| Formula | Space group | Case | Theory | Enthalpy of solution of Rh substituting for Al [eV] | Enthalpy of solution of Rh substituting for Al at the solubility limit [eV] | Relaxation volume of Rh on the Al site [Å3] |
|---|---|---|---|---|---|---|
| hexagonal Ti4AlC3 | P6_3/mmc | dilute Rh impurity | DFT (PBEsol) | 0.22 | 2.04 | -3.4 |